Computed values

a free-standing (111) film of 5 cation layers cut from cubic P-43m ZrO2, at +1.5% biaxial strain, bare, held to its symmetry | r2SCAN+rVV10 (remark: not checked against measurements; keeps its phase only while its symmetry is held) | surface stress component parallel to the 7.33 Å lattice vector (positive = tensile): 5.09 N/m | transverse surface stress (90° to the 7.33 Å cell axis, tensile > 0): 5.08 N/m | absolute value of the shear surface stress τ_xy with x parallel to the 7.33 Å lattice vector: 0.00 N/m